Simulation summary

orthorhombic AgNaO (space group Pmmm, orthorhombic), (1+1) SL / MACE-MPA-0+D3(BJ) (machine-learned potential) / bulk modulus: 48 GPa
LaYBr3Cl3 (space group P3), 2 + 2 superlattice / MACE-MPA-0 (machine-learned potential) / bulk modulus: 19 GPa
VCoCuAl (space group P4mm) / PET-OMat-S (machine-learned potential) / bulk modulus: 154 GPa
B2 LiMg (space group Pm-3m) / PBE / bulk modulus: 26 GPa
orthorhombic GePt2Si (space group Pmc21, orthorhombic) / MACE-MPA-0 (machine-learned potential) / bulk modulus: 166 GPa
hexagonal Au2PdPt (space group P-6m2, hexagonal), (1+1) SL / PET-OMat-S (machine-learned potential) / bulk modulus: 166 GPa
monoclinic CoFeMnNi2 (space group Pm, monoclinic), (1+1) SL / MEAM (force field) / bulk modulus: 180 GPa
orthorhombic Ta2TiW2Zr (space group Pmma, orthorhombic), (1+1) SL / PET-OMAD-S (machine-learned potential) / bulk modulus: 186 GPa